| compound | system | functional | remark | work function [eV] |
|---|---|---|---|---|
| MoWCdO6 | two-dimensional crystal | DFT (PBEsol) | - | 4.56 |
| HfVS2Se2 | two-dimensional crystal, -1% uniaxial strain along a shortest lattice vector | DFT (PBE) | doubtful | 5.43 |
| FeBrCl | two-dimensional crystal | DFT (PBEsol) | - | 5.19 |
| TaTe2 | sheet, +4.5% biaxial strain in its plane | DFT (PBE) | - | 5.02 |
| TeMoO6 | two-dimensional crystal, on the lattice of WMoO6 | DFT (PBEsol) | doubtful | 8.06 |
| Nb2CS2 | two-dimensional crystal, +1% uniaxial strain along a shortest lattice vector | DFT (r2SCAN) | - | 5.71 |
| TiSeTe | two-dimensional crystal | DFT (PBEsol) | doubtful | 4.84 |
| NbS2 | sheet, on the lattice of MoS2 | hybrid DFT (HSE06) | doubtful: this k-mesh is coarse for a metal | 5.41 |
| HfMoSe10 | sheet | DFT (LDA) | doubtful | 4.69 |
| CuFeO4 | two-dimensional crystal | DFT (LDA) | - | 8.15 |
| Sc2ZnS4 | two-dimensional crystal | HSE03 | doubtful: this k-mesh is coarse for a metal | 7.12 |
| YCI | sheet, -1.2% biaxial strain in its plane | rSCAN | - | 4.47 |
| TiS2 (titanium disulfide) | two-dimensional crystal | WC | - | 5.70 |
| MoTe2 (molybdenum ditelluride) | two-dimensional crystal, -0.8% biaxial strain in its plane | WC | - | 4.52 |
| AlCuAsI | two-dimensional crystal, +1.2% biaxial strain in its plane | PBE+D3(BJ) | doubtful | 4.19 |
| MoTiHfS6 | two-dimensional crystal, on the lattice of HfSnMoS6 | DFT (PBEsol) | - | 5.84 |
| WSeO6 | sheet | DFT (PBE) | doubtful | 8.58 |
| WSe2 (tungsten diselenide) | two-dimensional crystal, +1.2% biaxial strain in its plane | DFT (PBE) | - | 5.05 |
| PtPdAsI | two-dimensional crystal, +1% biaxial strain in its plane | DFT (PBE) | doubtful | 4.80 |
| TaMoSeTe3 | sheet | DFT (r2SCAN) | doubtful | 5.06 |
| GeSb2Se4 | two-dimensional crystal | DFT (LDA) | doubtful | 5.83 |
| ordered Hf0.5Zr0.5SeTe | two-dimensional crystal, +2% uniaxial strain along a shortest lattice vector | WC | - | 5.08 |
| HfSeTe | sheet, +2.4% biaxial strain in its plane | DFT (PBE) | - | 4.90 |
| SnSTe | two-dimensional crystal | RPBE | doubtful | 4.99 |
| C | sheet, -1.2% biaxial strain in its plane | PW91 | - | 4.20 |
| ReWS4 | two-dimensional crystal, -1% uniaxial strain in its plane, at right angles to a shortest lattice vector | DFT (r2SCAN) | - | 4.38 |
| MoTiPdSe6 | two-dimensional crystal, +1.2% biaxial strain in its plane | DFT (PBE) | doubtful | 5.36 |
| SnVS4 | two-dimensional crystal, -2% uniaxial strain in its plane, at right angles to a shortest lattice vector | DFT (PBEsol) | - | 5.90 |
| TiSnPTe2 | sheet | DFT (PBE) | - | 4.81 |
| Sn2Sc2S5 | two-dimensional crystal, on the lattice of Sc2Ge2S5 | WC | - | 5.84 |
| Nb2CO2 | two-dimensional crystal, +1% biaxial strain in its plane | DFT (PBE) | - | 5.70 |
| ZrMoTe4 | sheet | DFT (PBE) | doubtful: it relaxed to a cell whose proportions differ from the given one's by over 8% | 5.12 |